| crystal | symmetry | system | method | remark | result | experiment |
|---|---|---|---|---|---|---|
| Ti₂Sn₃SSe₉ | P1, no. 1 | Bi substitutional on Se (site 6 of 9), 1 in 18 | LDA | - | density of states within about 0.4 eV of the Fermi level 0.312 states/eV per atom | - |
| Sc₂ZrIr₉ | P4/mmm, no. 123 | neutral N interstitial, 24-atom cell | r2SCAN+SOC | - | density of states within about 0.4 eV of the Fermi level 0.678 states/eV per atom | - |
| SiC | Amm2 | neutral Si-on-C antisite (next to 2 C), 48-atom cell | HSE06 | doubtful: a label or description may not fit the structure that was computed | mean outward shift of the defect site's first shell of neighbours 0.262 Å | - |
| Sr₅Ga₂ | C2/c, no. 15 | - | r2SCAN | - | lattice constant a 18.43 Å; lattice constant b 7.529 Å; lattice constant c 8.312 Å; density 3.372 g/cm³; mean distance to the nearest neighbour 3.269 Å; β of the conventional cell 99.52 ° | - |
| ordered Ga₀.₇₅Al₀.₂₅Se | P6₃mc, no. 186 | neutral missing Se atom (site 3 of 4), 48-atom cell | r2SCAN+D3(BJ) | - | mean outward shift of the defect site's first shell of neighbours -0.330 Å; largest shift of a host atom 0.332 Å | - |
| ZnAs₂ | P4₃2₁2, no. 96 | In substitutional on Zn, 1 in 16 | PBEsol | - | theoretical widest gap near the Fermi level 0.822 eV; theoretical gap between filled and empty levels 0.000 eV | undoped ZnAs2 (P21/c): band gap = 0.9 eV (298 K) |
| BaSc₄Al₅ | P4/mmm, no. 123 | - | r2SCAN+rVV10 | doubtful: it includes the strain energy of another functional's geometry | formation energy -0.39 eV per atom | - |
| Sc₆As₂S | C2/m, no. 12 | - | PBEsol | - | lowest optical phonon at the zone centre (negative if imaginary) 105.9 cm⁻¹ | - |